Computed values

Within SOGGA, Ta₄Co₅IrAl₆ (Fmm2) (remark: doubtful: it includes the strain energy of another functional's geometry) is found to have an energy relative to the composition-weighted average of Ta₂Co₃Al₃ and Ta₂Ir₃Al₃ in their P4̄m2 forms of 2.864 meV per atom.